We ran HSE06 hybrid DFT on Cr8AlIn (space group P-1) (remark: not the ground state; doubtful) and found that its density of electronic states g(E) within roughly 0.4 eV on either side of the Fermi level is 0.424 states/eV per atom, its shear modulus (VRH average) is 133.9 GPa, its Hill-averaged Young's modulus is 334.9 GPa, its highest Γ-point phonon frequency of the simulation cell is 380.2 cm^-1, its Poisson's ratio (Hill) is 0.251 and its polycrystalline P-wave velocity is 7.301 km s⁻¹.
We ran MACE-MPA-0 (machine-learned potential) on HfSi2C3 (space group P3m1) and found that its formation energy from the elements is -0.1 eV per atom.
When cubic HfAuLi2 (space group F-43m, cubic) is calculated with DFT-LDA, the lowest optical-branch frequency at the BZ center (negative for an imaginary mode) is 130.2 cm^-1.
When tetragonal Mg2AgGaSe4 (space group I-42m, tetragonal) ([100], [001] shear strain component = +1.12%) is calculated with HISS, the calculated band gap E_g is 2.9 eV.
When rhombohedral Cd4Zn3S5Te2 (space group R3m, rhombohedral) (at p = 1.5 GPa) is calculated with HSE06 hybrid DFT, the calculated minimum direct band gap is 0.496 eV.
We ran LDA+SOC on Hf2TiTe6 (space group R-3) and found that its density of electronic states g(E) within roughly 0.2 eV on either side of the Fermi level is 0.466 states/eV per atom.
When Sn4SeTe3 (space group P4/mmm) is calculated with rSCAN, the formation energy from the elements is -0.3 eV per atom.
We ran DFT (PBEsol) on tetragonal RbKH2Cl4 (space group I422, tetragonal) (remark: without LO-TO splitting) and found that its highest-frequency Γ mode without LO–TO splitting is 1016 cm^-1.
We ran DFT (PBEsol) on K2TiRuO6 (space group Amm2) (remark: without LO-TO splitting) and found that its highest-frequency Γ mode without LO–TO splitting is 862 cm^-1.
We ran DFT-LDA on monoclinic RuGe2 (space group C2/m, monoclinic) (+1% strain along the [100] axis, no transverse cell relaxation) and found that its calculated band gap E_g is 0.0 eV.
We ran DFT-LDA on tetragonal SrAg2P2 (space group I4/mmm, tetragonal) and found that its formation energy from the elements is -0.5 eV per atom.
We ran r2SCAN meta-GGA on monoclinic NaYAs2O7 (space group C2, monoclinic) (ε_[100] = +2%, uniaxial) (remark: doubtful: two programs disagree under PBEsol) and found that its distance from arsenic to the closest atom in its first coordination shell is 1.661 Å.
When trigonal In3Al2GaSb6 (space group P31m, trigonal) ((0001) in-plane biaxial strain of +1.5%) is calculated with DFT (PBEsol), the lowest optical-branch frequency at the BZ center (negative for an imaginary mode) is 33.91 cm^-1.
We ran PET-OMat-S (machine-learned potential) on Cs2Pb2I5Br (space group Amm2) and found that its mean atomic volume is 49 Å3/atom.
We ran HSE06 hybrid DFT on lonsdaleite germanium ((0001) in-plane biaxial strain of +2.4%) and found that its calculated band gap E_g is 0.0 eV.
When β-lead dioxide (ε_[100] = -1.5%, uniaxial) is calculated with r2SCAN meta-GGA, the lowest optical-branch frequency at the BZ center (negative for an imaginary mode) is 47.13 cm^-1.
We ran r²SCAN+D3(BJ)-ATM on orthorhombic CaAlNO (space group Pmc2_1, orthorhombic) and found that its calculated minimum direct band gap is 2.834 eV.
When tetragonal Al3BN2P2 (space group P-4m2, tetragonal) is calculated with PET-OMAD-S+D3(BJ) (machine-learned potential), the formation energy from the elements is -0.8 eV per atom.
We ran PET-OMAD-S (machine-learned potential) on tetragonal RhPtNiAl3 (space group P4mm, tetragonal) (remark: without LO-TO splitting) and found that its highest-frequency Γ mode without LO–TO splitting is 351 cm^-1.
We ran MACE-MPA-0 (machine-learned potential) on orthorhombic AgCu5Sn2 (space group Amm2, orthorhombic) and found that its mean atomic volume is 15 Å3/atom.
When orthorhombic TiFe2Co2Au (space group Imm2, orthorhombic) ((001) in-plane biaxial strain of +2%) is calculated with CHGNet 0.3.0 (machine-learned potential) (remark: without LO-TO splitting), the highest-frequency Γ mode without LO–TO splitting is 257 cm^-1.
We ran N12 on tetragonal RuAl2 (space group I4/mmm, tetragonal) (ε_[001] = +0.75%, uniaxial) and found that its lowest optical-branch frequency at the BZ center (negative for an imaginary mode) is 232.1 cm^-1.
We ran r2SCAN meta-GGA on trigonal InAl2PAs2 (space group P3m1, trigonal) and found that its calculated band gap E_g is 1.3 eV.
We ran HSE06 hybrid DFT on rhombohedral AgGeP (space group R3m, rhombohedral) (at the lattice parameters of AgSiP) and found that its calculated minimum direct band gap is 1.771 eV.
We ran HSE06 hybrid DFT on LaIrAs (space group I41md) and found that its mean atomic volume is 22 Å3/atom.
When RbMg4P2As (space group P4/mmm) is calculated with DFT (PBEsol) (remark: without LO-TO splitting), the highest-frequency Γ mode without LO–TO splitting is 347 cm^-1.
We ran GW (G0W0 from r²SCAN) on trigonal magnesium orthosilicate (space group P-3m1, trigonal) ((0001) plane strained biaxially by +1.5%, remaining dimensions unchanged) and found that its calculated minimum direct band gap is 7.636 eV. In the lab, unstrained Mg2SiO4 (forsterite, olivine, Pnma) shows a band gap of 8.8 eV (approximate).
When SnGeTiO6 (space group P312) is calculated with SOGGA11, the lowest optical-branch frequency at the BZ center (negative for an imaginary mode) is 107.0 cm^-1.
We ran DFT (PBEsol) on monoclinic CaSbO2Cl (space group P2_1/m, monoclinic) ((001) in-plane biaxial strain of +2%) (remark: without LO-TO splitting) and found that its highest-frequency Γ mode without LO–TO splitting is 629 cm^-1.
When rhombohedral IGZO (space group R3m, rhombohedral) (ε_[11-20] = -3%, uniaxial) is calculated with AM05, the calculated band gap E_g is 1.2 eV. Experimentally, unstrained InGaZnO4 (R-3m) has a band gap of 3.5 eV (single crystal).
We ran WC on orthorhombic potassium niobate (space group Amm2, orthorhombic) ((001) in-plane biaxial strain of -1.2%) and found that its strain energy is 4.245 meV atom⁻¹ and its mean in-plane stress (negative in compression) is -4.420 GPa.
We ran PBE0 on rhombohedral SrRuZnH6 (space group R3m, rhombohedral) (at the lattice parameters of SrRuCdH6) (remark: without LO-TO splitting) and found that its highest-frequency Γ mode without LO–TO splitting is 1905 cm^-1.